We ran r²SCAN on cubic Ni-Pt compound Ni3Pt in Pm-3m, cubic (at the lattice parameters of Ni3Fe) and found that its DOS within ~0.2 eV of E_F is 1.154 states/eV per atom, its spin polarization ratio near the Fermi energy is -73.18 % and its largest atomic spin magnetic moment is 0.793 μB.
We ran PET-MAD-S 1.6 (machine-learned potential) on Co2Si-type dinickel germanide (+0.5% (100) biaxial strain) and found that its V/N is 12 Å³ per atom.
When orthorhombic Ru-Co-Cu-Al compound RuCoCuAl3 in Amm2, orthorhombic (+2.4% strain applied along the [100] axis) is calculated with GGA-PBE, the computed band gap E_g is 0.0 eV.
We ran PBE+D3(BJ) on 2H-SnS2 in P-3m1 (+2% biaxial strain in the (0001) plane) and found that its min. optical phonon freq. at Γ (imag. as negative) is 192.5 cm⁻¹.